Compound, Symmetry, System, Functional, Remark, Result
tetragonal ZrTiPd2, P4/mmm, "(110) face, film 8.7 angstroms in thickness", HSEsol, -, mean density of states in a window of roughly ±0.2 eV centred on E_F 0.780 states/eV per atom
hexagonal Hf2CBi, P63/mmc, "(11-20) face, film 8.5 angstroms in thickness", HSE12s, doubtful, mean density of states in a window of roughly ±0.2 eV centred on E_F 0.376 states/eV per atom
Pt7Sn3, C2/m, "(100) surface, 22.8 Å film", HISS, -, mean density of states in a window of roughly ±0.2 eV centred on E_F 0.208 states/eV per atom
tetragonal CaLaYAg, P4mm, "(110) face, film 10.2 angstroms in thickness", r²SCAN+D3(BJ)-ATM, -, mean density of states in a window of roughly ±0.2 eV centred on E_F 1.070 states/eV per atom
Hf2PdCu2, P4/mbm, "(100) surface, 6.8 Å film", DFT (PBEsol), -, mean density of states in a window of roughly ±0.2 eV centred on E_F 0.913 states/eV per atom
TaNb11, -, "thin film exposing the (001) face, ca. 15 Å thick, outermost niobium exchanged for titanium", hybrid DFT (HSE06), -, mean density of states in a window of roughly ±0.2 eV centred on E_F 1.020 states/eV per atom
monoclinic Y2Cu2Ga, C2/c, -, rMS-RPBEl, -, mean density of states in a window of roughly ±0.2 eV centred on E_F 0.658 states/eV per atom
tetragonal CoPt5, P4/mmm, -, DFT-LDA, -, mean density of states in a window of roughly ±0.2 eV centred on E_F 1.436 states/eV per atom; near-E_F spin polarization -5.51 %; maximum atom-resolved spin moment 1.814 Bohr magnetons